Computed values

Calculations on In substituting for one Ta atom at a depth of 1.2 Å in Si-terminated TaSi2(10-12) (In relaxes off the site) with rev-vdW-DF2 yield a height of In relative to the top atomic plane of the clean surface of -0.14 Å, a Δr(In) relative to the lattice site of 1.16 Å, an In–Si nearest-neighbour distance of 2.83 Å, an In–Ta nearest-neighbour distance of 3.22 Å, an atoms-in-molecules (AIM) charge of indium of 0.36 e and a maximum atomic displacement d_max in the host of 0.85 Å.